N-doped Σ19 (116)[1-10] symmetric tilt grain boundary in bcc W, 1 solute atom per 0.62 nm² by r2SCAN meta-GGA (remark: not checked against measurements; the host has moments that may be an artifact) -> free-surface segregation energy from an interstitial site in bulk W (negative if bound) (solute at its most stable site on either fracture surface) -3.89 eV